DFT results

Task: estimate the r2SCAN meta-GGA result for Si substituting for Ni at the coincidence interface of NiAl(110) with Si-terminated 3C-SiC(111) (interfacial solute density of one atom per 1.16 nm², 10:14 surface cells in coincidence at 10.9°, SiC side strained by 1.4% and -0.6%) (remark: not checked against measurements; an idealized interface, with no sites tried inside the SiC; includes a transfer of charge that parted faces wouldn't have).
Answer: FS segregation energy on the SiC side of the fracture with respect to substitutional solute in bulk NiAl (negative favors segregation) -1.69 eV

Task: estimate the r2SCAN meta-GGA result for chlorine substituted for nickel at the coincidence-site-lattice (CSL) interface of NiAl(110) and Ru(0001) (one impurity atom per 0.93 nm², near-coincidence match of 8:15 surface cells, in-plane rotation 30°, misfit accommodated by straining the ruthenium -0.2% and -2.2%) (remark: not checked against measurements; an idealized interface, with no sites tried inside the Ru; the conductor would break within itself first).
Answer: surface segregation energy of a substitutional solute from bulk NiAl onto the NiAl fracture surface (< 0 when bound) -4.99 eV

Q: What does r2SCAN meta-GGA give for S substituting for Al at the coincidence interface of NiAl(110) with bcc Ta(110) (one impurity atom per 0.70 nm², near-coincidence match of 2:3 surface cells, in-plane rotation 0°, misfit accommodated by straining the tantalum 0.1% and 0.1%) (remark: not checked against measurements; an idealized interface, with no sites tried inside the Ta; the conductor would break within itself first)?
A: The free-surface segregation energy from a substitutional site in bulk NiAl (negative if bound) (solute on the Ta fracture surface) is -3.94 eV.